Computed values

At the rev-vdW-DF2 level, SiH3CH3 adsorbed on Si-terminated C54-TiSi2(111) precovered with 10.3 CH3 per nm² (1.36 nm² cell) (remark: this method missed its lab check on clean surfaces; the surface itself rearranges; the layer rearranges into a lower form than its reference; the layer has a lower arrangement that the search missed; may include a further rebuilding of the surface) shows a chemisorption or physisorption energy (negative if bound) of -0.25 eV.